First-principles data

Task: estimate the DD-PBE0 result for interstitial hydrogen in amorphous indium gallium tin oxide (In:Ga:Sn = 1:1:1) (remark: a learned potential made the glass; not checked against measurements).
Answer: std. dev. over sites of the lowest single-hop barrier for the proton to move to another O, charge +1 0.33 eV

Task: estimate the r2SCAN+rVV10 result for a surface O atom (bonded to 2 Al; 3.7 Å below the adsorbate-free surface's top heavy atom) beside reacted MeOH (split into CH3O (on Al) and H (on O)) on bare amorphous Al2O3 (coverage 0.90 per nm²) (remark: one small patch, and a learned potential made the glass; other products may be lower).
Answer: smallest bond length d(O–Al) 1.69 Å and maximum bond distance r_max(O–Al) 1.70 Å

Task: estimate the HSE06 on r2SCAN geometries result for a Ga atom (bonded to 5 O at 1.86 to 2.15 Å) in amorphous ternary oxide containing gallium and zinc in a mole ratio of 2 to 1 (defect-free, quenched sample 5) (remark: such values missed their lab check; a learned potential made the glass).
Answer: ⁷¹Ga QCC (C_Q) -8.4 MHz

Q: What does ωB97X-D3(BJ) give for gaseous P(NH2)(OtBu)2 (name: aminobis(tert-butoxy)phosphine)?
A: The zero point energy (ZPE) is 7.680 eV.